Computed values

ωB97X-D3(BJ) predicts that the transition state of the gas-phase ligand exchange In(C2H5)2F + Zn(C2H5)2 → In(C2H5)3 + Zn(C2H5)F (singlet path) has a length of the developing zinc–fluorine bond of 1.86 Å and a Zn–F Mayer bond order (forming bond) of 0.60.